Computed values

DFT-r2SCAN gives the silver iodide AgI3 [R-3m] (at 1.5 GPa) a dilatation ΔV/V of -6.548 %.